Simulation summary

Within r2SCAN+rVV10, monoclinic SnGe5(001) (space group P2_1/m, #11) (10.1 Å film, hydrogen-capped) (remark: doubtful: it includes the strain energy of another functional's geometry) is found to have a surface energy relative to the bulk and H2 molecules of 0.408 J/m².
hexagonal ordered Sn0.5Ge0.5(10-10) (space group P6_3mc, #186) (7.5 Å film, hydrogen-capped) was studied in LDA (remark: doubtful: it includes the strain energy of another functional's geometry), where its surface energy relative to the bulk and H2 molecules equals 0.333 J/m².
Within r²SCAN, the (010) surface of GeSi5 (space group P21/m) (3.9 Å film, hydrogen-capped) is found to have a surface energy relative to the bulk and H2 molecules of 0.162 J/m².
monoclinic Ge2Si(001) (space group P2_1, #4) (11.7 Å film, hydrogen-capped) was studied in r²SCAN, where its surface energy relative to the bulk and H2 molecules equals 0.337 J/m².
Within PET-MAD-S 1.6 (machine-learned potential), monoclinic Sn3Ge4(001) (space group C2/m, #12) (12.8 Å film, hydrogen-capped) is found to have a surface energy relative to the bulk and H2 molecules of 0.582 J/m².
Within r²SCAN, orthorhombic ordered Si0.5Sn0.5(001) (space group Fmmm, #69) (11.0 Å film, hydrogen-capped) is found to have a surface energy relative to the bulk and H2 molecules of 0.818 J/m².
tetragonal Si3Ge2Sn(100) (space group I-4m2, #119) (8.0 Å film, hydrogen-capped) was studied in r2SCAN+SOC (remark: doubtful: it includes the strain energy of another functional's geometry), where its surface energy relative to the bulk and H2 molecules equals 0.217 J/m².
Within MACE-MPA-0 (machine-learned potential), the (110) surface of Ge3Si (space group I-42d) (7.9 Å film, hydrogen-capped) is found to have a surface energy relative to the bulk and H2 molecules of 0.248 J/m².
Within PET-MAD-S 1.6 (machine-learned potential), orthorhombic ordered Sn0.25Si0.25Ge0.5(010) (space group Pmc2_1, #26) (7.1 Å film, hydrogen-capped) is found to have a surface energy relative to the bulk and H2 molecules of 0.461 J/m².
Si(311) (6.6 Å film, hydrogen-capped) was studied in LAK (remark: doubtful: it includes the strain energy of another functional's geometry), where its surface energy relative to the bulk and H2 molecules equals 0.251 J/m².
tetragonal SnGe2(001) (space group I4_1/amd, #141) (13.5 Å film, hydrogen-capped) was studied in r2SCAN+D3(BJ)+SOC (remark: doubtful: it includes the strain energy of another functional's geometry), where its surface energy relative to the bulk and H2 molecules equals 0.580 J/m².
monoclinic Sn3Ge2Si(010) (space group Cm, #8) (8.6 Å film, hydrogen-capped) was studied in mBEEF (remark: doubtful: it includes the strain energy of another functional's geometry), where its surface energy relative to the bulk and H2 molecules equals 0.317 J/m².
Within vdW-DF2, monoclinic ordered Sn0.5Ge0.25Si0.25(010) (space group P2_1/m, #11) (6.4 Å film, hydrogen-capped) (remark: doubtful: it includes the strain energy of another functional's geometry) is found to have a surface energy relative to the bulk and H2 molecules of 0.417 J/m².
Within GGA-PBEsol, the (10-11) surface of 4H-Ge (space group P63/mmc) (10.9 Å film, hydrogen-capped) is found to have a surface energy relative to the bulk and H2 molecules of 0.423 J/m².
monoclinic ordered Sn0.25Ge0.75(100) (space group C2, #5) (4.2 Å film, hydrogen-capped) was studied in HSE (remark: doubtful: it includes the strain energy of another functional's geometry), where its surface energy relative to the bulk and H2 molecules equals 0.308 J/m².